amorphous phase of InGaZnO4 (3 K/ps quench), O atom (of a hydroxyl; neighbours Zn at 2.02 Å (which has 4 O), Ga at 2.16 Å (5 O), In at 2.32 Å (6 O); H at 0.991 Å; 0.99 Å from the defect) at interstitial H (charge +1; as a hydroxyl; nearest metals Zn at 2.4 Å, Zn at 2.5 Å, In at 2.6 Å, Ga at 2.9 Å and In at 3.0 Å) / r²SCAN (remark: not checked against measurements; a learned potential made the glass; includes a lasting rearrangement of the glass; without the cell's charged background, about 0.2 eV higher per unit of positive charge; with the core hole its sign may differ) / O 1s XPS binding energy shift (initial-state approximation) referenced to the mean of all O sites in the defect-free film: 0.67 eV / initial-state ΔBE(O 1s) vs. the same atom without the defect: 0.69 eV